Simulation summary

At the r2SCAN+rVV10 level, tricarbonyl(2,3-dimethylbutadiene)ruthenium adsorbed on a full inhibitor layer of (dimethylamino)trimethylsilane (bound by SiMe3(NMe2) + H* → SiC3H9* + C2H7N; 0.7 per nm²) on methylated amorphous SiO2 (a model of SiOCH), with 2.8 Si-CH3 and 1.4 OH per nm² (1.45 nm² cell) (remark: one patch of a glass that a learned potential made; the slab may have a lower form) shows a shortest distance from the molecule's O to the surface's Si of 3.23 Å, a height of the precursor's Ru above the undisturbed layer's top heavy atom of -0.2 Å and a net Bader charge of the adsorbed molecule of -0.01 e.